DFT-r2SCAN predicts that Ta2MoCo (Fm-3m) has a size of the spin moment per cobalt atom with spin-orbit interaction included of 1.41 Bohr magnetons and a net μ_spin (SOC) of 1.05 μB per formula unit. r2SCAN+U predicts that Ba3SrMo2O9 (P-3m1) has a VB1–VB2 splitting in the spin channel of the VBM of 0.00 eV. DFT-r2SCAN gives La3Mg3In8 (Immm) a n(La 5d) per atom summed over filled states of 2.3, a centroid of the occupied La 5d PDOS (EF = 0) of -1.93 eV, a n(La 4f) per atom summed over filled states of 0.1, a centroid of the occupied La 4f PDOS (EF = 0) of -1.30 eV, a n(In 5s) per atom summed over filled states of 1.1 and a centroid of the occupied In 5s PDOS (EF = 0) of -5.97 eV. DFT-r2SCAN gives Pa(SO4)2F (P-3m1) a m*_DOS (electrons) of 9.8 m_0, an electron effective density of states (Nc) at room temperature of 7.8e+20 per cm³, a spacing of the two lowest CBs of 0.00 eV, a hole effective mass mp* of 4.5 m_0, a mdh* of 15 m_0 and a NV (300 K) of 1.5e+21 per cm³. DFT-r2SCAN predicts that Sr2AlH7 (C2/c) has a formation energy from the elements of -0.51 eV/atom. DFT-r2SCAN gives PdCu2Zn3 (P4/mmm) a ρλ along the worst axis of 10.1 ×10⁻¹⁶ Ω m². DFT-r2SCAN gives SrCaAgZn (F-43m) a cell volume per atom of 27.2 Å^3/atom. r2SCAN+rVV10 predicts that SnAsN (P2_1/c) has a bare conduction-electron plasma energy Ep of 5.97 eV, a lowest unscreened intraband plasma energy over electric-field directions of 0.06 eV, a lowest plasmon energy of 9.10 eV, a negative of the ratio of the real to the imaginary part of the permittivity at 633 nm of 0.07, a solar-weighted absorptance of an optically thick sample of 45 % and a fraction of daylight transmitted by a 10-nm-thick film of 27 %. DFT-r2SCAN gives Zr4Pt2In5 (P2/m) a C46 of 1.9 GPa. DFT-r2SCAN gives Er3Al5O12 (Ia-3d) a NN Al–O separation of 1.76 angstrom and a NN Er–O separation of 2.29 angstrom. DFT-r2SCAN gives Ca2Rh3PtSn4 (P-4m2) a 3d-projected local density of states at the Fermi level per eV per calcium atom of 0.42, a 4d-projected local density of states at the Fermi level per eV per rhodium atom of 0.70, a 5d-projected local density of states at the Fermi level per eV per platinum atom of 0.30, a 5s-projected local density of states at the Fermi level per eV per tin atom of 0.052 and a 5p-projected local density of states at the Fermi level per eV per tin atom of 0.52. DFT-r2SCAN gives NdCrS3 (Pnma) a shear modulus G of 55.3 GPa, a modulus of elasticity in tension of 139 GPa, a lateral contraction ratio ν of 0.25, a volumetric mass density of 5.06 g cm⁻³, a B of 93.6 GPa and an AU of 0.33. DFT-r2SCAN predicts that Sc3Ru2Si3 (Cmcm) has a real part ε1 of the complex permittivity for 633 nm light of 4.8 and an imaginary permittivity ε″ at 633 nm of 15. DFT-r2SCAN gives SrZrRh (P4/nmm) a real part ε1 of the complex permittivity for 633 nm light of 1.0 and an imaginary permittivity ε″ at 633 nm of 12. r2SCAN+rVV10 predicts that Tl2MnSiS4 (C2/c) has a Vzz at the Si nucleus of -0.33 ×10²¹ V/m² and an electric field gradient asymmetry η at the silicon nucleus of 0.07. DFT-r2SCAN gives the Mössbauer signal from 119Sn nuclei in Sr3Pt3Sn (Cmcm) a Sn isomer shift relative to CaSnO3 or SnO2 of 1.79 mm/s, a QS(Sn) of -0.20 mm/s, a Vzz at the Sn nucleus of 2.41 ×10²¹ V/m² and an electric field gradient asymmetry η at the tin nucleus of 0.06.